Computed values

Task: estimate the RPBE result for the Os3Pd layer on the (0001) face of osmium held at 300 °C and 100 Pa.
Answer: lowest exchange energy with the second layer 1.25 eV, barrier of O + H 1.78 eV and barrier of OH + H 1.07 eV

Q: What does VASP (RPBE) give for Au3Pd/Pd/Pt(111) at +1.5% strain, 400 °C, 10000 Pa?
A: The lowest exchange energy with the second layer is 0.27 eV, the barrier of O + H is 0.80 eV, the barrier of OH + H is 0.41 eV and the log10 of the cleaning time in seconds is -1.22.

Q: What does our DFT code (PBE) give for Ni3Zn/Co/Ni(111) at +2% strain, 150 °C?
A: The lowest exchange energy with the second layer is 0.22 eV, the CO adsorption energy is -1.72 eV, the C-O stretch of atop CO is 2028 cm⁻¹ and the CO coverage is 0.50 ML.

Q: What does RPBE give for Os(0001) at +2% strain, 270 °C, 10000 Pa?
A: The lowest exchange energy with the second layer is 0.00 eV, the barrier of O + H is 1.67 eV and the barrier of OH + H is 0.86 eV.

Q: What does our DFT code (PBE) give for the Pt/Ru(0001) surface (T = 300 °C, p = 100 Pa)?
A: The lowest exchange energy with the second layer is 0.61 eV, the barrier of O + H is 0.67 eV, the barrier of OH + H is 0.28 eV and the log10 of the cleaning time in seconds is -5.04.

Q: What does RPBE give for Pt3Cu/Re(0001) at −0.5% strain, 180 °C?
A: The lowest exchange energy with the second layer is 0.51 eV.

Task: estimate the DFT code (PBE) result for +2% strained Pt/Pd(111).
Answer: lowest exchange energy with the second layer -0.04 eV, height of OH above the scaling line 0.36 eV, overpotential of oxygen reduction 0.763 V and overpotential of hydrogen evolution 0.43 V

Q: What does RPBE give for the Pt/Ir(111) surface (T = 170 °C, p = 10000 Pa)?
A: The lowest exchange energy with the second layer is 0.62 eV, the barrier of O + H is 0.84 eV and the barrier of OH + H is 0.28 eV.

Q: What does our DFT code (PBE) give for Cu/Ru(0001) (ε = −1%, T = 150 °C, p = 100 Pa)?
A: The lowest exchange energy with the second layer is 1.28 eV, the barrier of O + H is 1.08 eV and the log10 of the cleaning time in seconds is -0.01.

Q: What does RPBE give for Ir3Sn/Ir(111) under +1% strain at 100 °C?
A: The lowest exchange energy with the second layer is 1.68 eV and the CO adsorption energy is -1.45 eV.

Task: estimate the VASP (RPBE) result for the Co3Cu overlayer on the Co(0001) substrate at 50 °C.
Answer: lowest exchange energy with the second layer 0.72 eV, CO adsorption energy -1.46 eV, C-O stretch of atop CO 2009 cm⁻¹ and CO coverage 0.50 ML

Q: What does our DFT code (PBE) give for the Pt(111) surface?
A: The lowest exchange energy with the second layer is 0.00 eV, the height of OH above the scaling line is 0.33 eV, the overpotential of oxygen reduction is 0.735 V and the overpotential of hydrogen evolution is 0.32 V.

Task: estimate the DFT code (PBE) result for the −1% strained Cu3Ga/Ir(111) surface at 10000 Pa and 150 °C.
Answer: lowest exchange energy with the second layer 0.64 eV, barrier of O + H 1.20 eV and log10 of the cleaning time in seconds 0.94

Q: What does RPBE give for Ir(111) at +2% strain, 300 °C, 100 Pa?
A: The lowest exchange energy with the second layer is 0.00 eV, the barrier of O + H is 1.19 eV and the barrier of OH + H is 0.42 eV.

Task: estimate the DFT code (PBE) result for the Rh(111) surface under −2% strain.
Answer: lowest exchange energy with the second layer 0.00 eV, height of OH above the scaling line 0.05 eV and overpotential of oxygen reduction 1.25 V

Task: estimate the DFT code (PBE) result for Pd3Sn/Ag(111) under +1.5% strain at 110 °C.
Answer: lowest exchange energy with the second layer -0.04 eV, M-CO stretch of atop CO 400 cm⁻¹ and C-O stretch of atop CO 2040 cm⁻¹

Task: estimate the RPBE result for Pt3Ag/Co/Rh(111) at 200 °C.
Answer: lowest exchange energy with the second layer 0.41 eV

Task: estimate the VASP (RPBE) result for Pt3Sn/Ir(111) at +1% strain, 150 °C.
Answer: lowest exchange energy with the second layer 0.72 eV, M-CO stretch of atop CO 478 cm⁻¹, C-O stretch of atop CO 2072 cm⁻¹, desorption temperature 242 K and CO coverage 0.006 ML

Q: What does VASP (RPBE) give for Ru3Pd/Ru(0001) at −1% strain, 25 °C, 10 Pa?
A: The lowest exchange energy with the second layer is 1.20 eV, the barrier of O + H is 1.46 eV, the barrier of OH + H is 1.16 eV and the log10 of the cleaning time in seconds is 10.0.

Q: What does VASP (RPBE) give for Cu3Pt/Re(0001) at +0.8% strain, 90 °C?
A: The lowest exchange energy with the second layer is 0.76 eV, the CO adsorption energy is -1.58 eV, the M-CO stretch of atop CO is 463 cm⁻¹ and the C-O stretch of atop CO is 2047 cm⁻¹.

Q: What does our DFT code (PBE) give for Pt/Rh(111), 250 °C, 100 Pa?
A: The lowest exchange energy with the second layer is 0.29 eV, the barrier of O + H is 0.77 eV, the barrier of OH + H is 0.20 eV and the log10 of the cleaning time in seconds is -4.04.

Task: estimate the VASP (RPBE) result for Pt3Sn/Ru(0001) at −1% strain, 200 °C.
Answer: lowest exchange energy with the second layer 1.08 eV, M-CO stretch of atop CO 482 cm⁻¹, C-O stretch of atop CO 2067 cm⁻¹, desorption temperature 115 K and CO coverage 0.00 ML

Q: What does RPBE give for Ni3Pd/Ni(111) at +2% strain, 220 °C?
A: The lowest exchange energy with the second layer is 0.56 eV and the CO adsorption energy is -1.34 eV.

Task: estimate the DFT code (PBE) result for Cu(111), 200 °C, 100 Pa.
Answer: lowest exchange energy with the second layer 0.00 eV, barrier of O + H 1.13 eV and log10 of the cleaning time in seconds -0.05

Q: What does our DFT code (PBE) give for Rh3Sn/Rh(111) at −1% strain, 60 °C, 100 Pa?
A: The lowest exchange energy with the second layer is 0.89 eV, the barrier of OH + H is 0.72 eV and the log10 of the cleaning time in seconds is 0.34.

Q: What does VASP (RPBE) give for the Pt3In layer on the (111) face of iridium held at 170 °C and 10000 Pa?
A: The lowest exchange energy with the second layer is 0.84 eV, the barrier of O + H is 0.94 eV, the barrier of OH + H is 0.69 eV and the log10 of the cleaning time in seconds is -1.23.

Q: What does RPBE give for Rh/Ru(0001) (ε = +1.5%, T = 290 °C, p = 10000 Pa)?
A: The lowest exchange energy with the second layer is 0.45 eV, the barrier of O + H is 1.18 eV and the barrier of OH + H is 0.85 eV.

Task: estimate the RPBE result for the Ag3Pd layer on the (111) face of silver held at 400 °C and 100 Pa.
Answer: lowest exchange energy with the second layer -0.19 eV and barrier of O + H 0.69 eV

Task: estimate the VASP (RPBE) result for the Os3Re layer on the (0001) face of osmium held at 160 °C and 100 Pa.
Answer: lowest exchange energy with the second layer -0.43 eV, barrier of O + H 1.62 eV, barrier of OH + H 1.06 eV and log10 of the cleaning time in seconds 9.67

Q: What does VASP (RPBE) give for the +2% strained Cu3Pt/Cu(111) surface at 100 Pa and 400 °C?
A: The lowest exchange energy with the second layer is 0.16 eV, the barrier of O + H is 1.03 eV and the log10 of the cleaning time in seconds is -1.18.

Q: What does RPBE give for Pt3In/Re(0001) under +2% strain at 250 °C?
A: The lowest exchange energy with the second layer is 0.74 eV and the CO adsorption energy is -0.879 eV.

Q: What does our DFT code (PBE) give for Ag(111), 150 °C, 100 Pa?
A: The lowest exchange energy with the second layer is 0.00 eV, the barrier of O + H is 0.83 eV and the barrier of OH + H is 0.84 eV.